Calculated properties

We ran DFT (r2SCAN) on CuSi₂Y₂ [C2/m] and found that its resistivity times mean free path along worst axis is 46.1 ×10⁻¹⁶ Ω m² and its spin polarisation of current is 25 %.

We ran DFT (r2SCAN) on Al4SiC4 [P63mc] and found that its electrons per atom (filled shells, Al 3p) is 1.5, its electrons per atom (filled shells, Si 3p) is 2.0, its electrons per atom (filled shells, C 2p) is 3.9 and its band centre from the valence band top (filled shells, C 2p) is -3.21 eV.

We ran DFT (r2SCAN) on BCa₂GaPt₆ [R-3m] and found that its quadrupole coupling size (Ga) is 49.5 MHz, its highest NQR line (Ga) is 24.8 MHz, its field gradient Vzz (B) is -0.32 ×10²¹ V/m², its field gradient's asymmetry (B) is 0.00, its quadrupole coupling size (B) is 0.314 MHz and its highest NQR line (B) is 0.157 MHz.

We ran DFT (r2SCAN) on AlPd₄Sn₃Y₂ [P-4m2] and found that its states at Fermi level with spin-orbit coupling is 0.47 per eV per atom.

We ran r2SCAN+U shifted to the HSE06 gap on KMnO₄Sr [P2₁2₁2₁] and found that its refractive index at long wavelengths is 1.90, its electronic permittivity is 3.60, its refractive index at 589 nm is 1.96, its birefringence at long wavelengths is 0.021, its birefringence at 589 nm is 0.028 and its Abbe number is 20.

We ran DFT (r2SCAN) on AuSn₄Sr [Cmcm] and found that its width of hyperbolic range is 0.00 eV and its mean interband ε2 from 800 to 2500 nm is 40.

When ordered Zr₀.₈Ti₀.₂ [Ibam] is calculated with DFT (r2SCAN), the interband ε2 (3 eV) is 19 and the interband ε2 (5 eV) is 8.8.

When PbCm₂Si₂S₈ [Cc] is calculated with DFT (r2SCAN), the energy of formation is -1.37 eV per atom.